Q: What does r2SCAN give for hexagonal gadolinium indate?
A: The maximum spin magnetic moment on a single atom is 6.750 Bohr magnetons.